* scandium orthoaluminate (ScAlO3) (R3c), uniaxial [0001] strain of -3.6%: revPBE calculated band gap 4.60 eV